With PET-OMAD-S (machine-learned potential), we obtain for YGaGe (P63/mmc, hexagonal) a cell volume per atom of 20.2 Å3/atom.

With PET-OMat-S (machine-learned potential), we obtain for Hf2TiW3C2 (P3m1) a cell volume per atom of 15.0 Å3/atom.

With PET-OMAD-S (machine-learned potential), we obtain for GaAl2B2Sb5 (R3m) (R3m order with 30% unlike pairs) a cell volume per atom of 24.2 Å3/atom.

With AM05, we obtain for NaCu4S4 (P-3m1) a cell volume per atom of 16.3 Å3/atom.

With SevenNet-l3i5 (machine-learned potential), we obtain for LiNaBi2Te4 (Imma, orthorhombic) (Imma chemical order, 62% hetero-pairs) a cell volume per atom of 31.4 Å3/atom.

Calculations on ZrNbSi2As2 (P4mm) with PET-OMAD-S (machine-learned potential) yield a cell volume per atom of 16.7 Å3/atom.

With PET-MAD-S 1.6 (machine-learned potential), we obtain for ordered AlAs0.8Sb0.2 (I-4, tetragonal) (+2.25% uniaxial deformation along [001]) a cell volume per atom of 24.3 Å3/atom.

Calculations on LiAgC2 (P-6m2, hexagonal) (+1.5% isotropic strain within the (0001) plane) with MACE-MPA-0 (machine-learned potential) yield a cell volume per atom of 18.4 Å3/atom.

With hybrid DFT (HSE06), we obtain for MgYIr4 (F-43m, cubic) a cell volume per atom of 17.0 Å3/atom.

With BEEF-vdW, we obtain for Ag2CuPO4 (P1, triclinic) a cell volume per atom of 13.8 Å3/atom.

Calculations on Cu2CrSiSe4 (Pmn21, orthorhombic) with PET-OMat-S (machine-learned potential) yield a cell volume per atom of 22.0 Å3/atom.

Calculations on Cd2SnS2Te (P3m1) with PET-MAD-S 1.6 (machine-learned potential) yield a cell volume per atom of 24.1 Å3/atom.